Computed values

α-quartz SiO<sub>2</sub> (P3<sub>2</sub>21), V<sub>O</sub>-N<sub>O</sub>, most stable geometry for each charge state
functional: DD-r²SCAN
remark: not checked against measurements
ΔV<sub>rel</sub> (q = -1, E<sub>F</sub> = E<sub>V</sub>): -1.5 Å^3
relaxation volume in charge state -1 with the Fermi level at the conduction band minimum: -22.2 Å^3
dE_f/dε_∥ ((001) biaxial strain, tension positive, charge state -1, E<sub>F</sub> = E<sub>VBM</sub>): -8 meV/%
lowest slope of formation energy vs. tensile strain among defect orientations, uniaxial stress along [100], charge -1, Fermi level at the valence band maximum: -27 meV/%
strain coefficient of the formation energy (tension positive) for uniaxial loading along [100] with free lateral relaxation, most positive over orientations, charge -1, Fermi level at E<sub>V</sub>: 28 meV/%

B4 ZnO, V<sub>Zn</sub>-V<sub>O</sub>, most stable geometry for each charge state
functional: DD-r²SCAN
remark: not checked against measurements
ΔV<sub>rel</sub> (q = +1, E<sub>F</sub> = E<sub>V</sub>): 10.8 Å^3
relaxation volume in charge state +1 with the Fermi level at the conduction band minimum: 13.2 Å^3
dE_f/dε_∥ ((001) biaxial strain, tension positive, charge state +1, E<sub>F</sub> = E<sub>VBM</sub>): -133 meV/%
lowest slope of formation energy vs. tensile strain among defect orientations, uniaxial stress along [100], charge +1, Fermi level at the valence band maximum: -47 meV/%
strain coefficient of the formation energy (tension positive) for uniaxial loading along [100] with free lateral relaxation, most positive over orientations, charge +1, Fermi level at E<sub>V</sub>: -26 meV/%

fluorite-type CoSi<sub>2</sub>, point defect Mo<sub>Co</sub>
functional: PBEsol
remark: not checked against measurements
trace of the relaxation volume tensor: 9.7 Å^3
lowest (most negative or least positive) strain derivative of the formation energy among defect orientations, (001) biaxial tension: -284 meV/%
upper bound over defect orientations of the formation energy change per unit tensile biaxial strain in the (001) plane: 5 meV/%
lowest slope of formation energy vs. tensile strain among defect orientations, uniaxial stress along [100]: -88 meV/%
dE_f/dε for uniaxial stress ∥ [100] (ε > 0 in tension, max. over orientations): 91 meV/%

Cu (Fm-3m), migration of the B interstitial, at the highest-energy saddle point for 3D diffusion, B coordinated by 6 Cu
functional: r²SCAN
remark: rough, from a coarse k-mesh
trace of the relaxation volume tensor: 12.4 Å^3

zircon-type ZrSiO<sub>4</sub>, point defect V<sub>Si</sub>, most stable geometry for each charge state
functional: HSEsol
remark: a doubtful state; not checked against measurements
ΔV<sub>rel</sub> (q = -1, E<sub>F</sub> = E<sub>V</sub>): 3.7 Å^3
relaxation volume in charge state -1 with the Fermi level at the conduction band minimum: -0.4 Å^3

Pt<sub>2</sub>Al<sub>3</sub> (P-3m1), point defect V<sub>Pt</sub>
functional: r²SCAN
ΔV<sub>rel</sub>, 180-site supercell: -3.8 Å^3
distance from the vacancy to the nearest Al atom: 2.46 Å

monoclinic HfO<sub>2</sub>, point defect Ta<sub>Hf</sub>, most stable geometry for each charge state
functional: DD-r²SCAN
remark: not checked against measurements
ΔV<sub>rel</sub> (q = -1, E<sub>F</sub> = E<sub>V</sub>): 3.0 Å^3
relaxation volume in charge state -1 with the Fermi level at the conduction band minimum: 1.7 Å^3

C (Fd-3m), N on C's site next to interstitial H, in its lowest form at each charge
functional: HSE06
ΔV<sub>rel</sub> (q = +1, E<sub>F</sub> = E<sub>V</sub>): 4.5 Å^3
relaxation volume in charge state +1 with the Fermi level at the conduction band minimum: 5.3 Å^3
dE_f/dε_∥ ((001) biaxial strain, tension positive, charge state +1, E<sub>F</sub> = E<sub>VBM</sub>): -230 meV/%
lowest slope of formation energy vs. tensile strain among defect orientations, uniaxial stress along [110], charge +1, Fermi level at the valence band maximum: -225 meV/%
strain coefficient of the formation energy (tension positive) for uniaxial loading along [110] with free lateral relaxation, most positive over orientations, charge +1, Fermi level at E<sub>V</sub>: -3 meV/%

β-Ga<sub>2</sub>O<sub>3</sub>, V<sub>Ga</sub>-Sn<sub>Ga</sub>, most stable geometry for each charge state
functional: r²SCAN
remark: not checked against measurements
relaxation volume of the defect with charge 0: 2.4 Å^3

ordered Hf<sub>0.5</sub>Zr<sub>0.5</sub>O<sub>2</sub> (Pc), point defect Cu<sub>Hf</sub>, ordered alloy, lowest-energy configuration for each charge state
functional: DD-r²SCAN
remark: not checked against measurements
ΔV<sub>rel</sub> (q = -3, E<sub>F</sub> = E<sub>V</sub>): 8.1 Å^3
relaxation volume in charge state -3 with the Fermi level at the conduction band minimum: 1.6 Å^3
dE_f/dε_∥ ((001) biaxial strain, tension positive, charge state -3, E<sub>F</sub> = E<sub>VBM</sub>): -97 meV/%
linear coefficient of E<sub>f</sub>(ε) for uniaxial stress in the [100] direction, ε > 0 in tension, charge state -3, ε<sub>F</sub> at the VBM: 25 meV/%

bixbyite In<sub>2</sub>O<sub>3</sub> (Ia-3), point defect Na<sub>In</sub>, most stable geometry for each charge state
functional: r²SCAN
remark: not checked against measurements
ΔV<sub>rel</sub> (q = -2, E<sub>F</sub> = E<sub>V</sub>): 4.9 Å^3
relaxation volume in charge state -2 with the Fermi level at the conduction band minimum: -5.9 Å^3
dE_f/dε_∥ ((001) biaxial strain, tension positive, charge state -2, E<sub>F</sub> = E<sub>VBM</sub>): -52 meV/%
lowest slope of formation energy vs. tensile strain among defect orientations, uniaxial stress along [110], charge -2, Fermi level at the valence band maximum: -24 meV/%
strain coefficient of the formation energy (tension positive) for uniaxial loading along [110] with free lateral relaxation, most positive over orientations, charge -2, Fermi level at E<sub>V</sub>: -11 meV/%

Au (Fm-3m), point defect Ta<sub>Au</sub>
functional: r²SCAN
ΔV<sub>rel</sub>, 216-site supercell: 0.2 Å^3
minimum interatomic distance between the defect atom and Au: 2.87 Å
QTAIM charge of the Ta defect atom: 1.72 e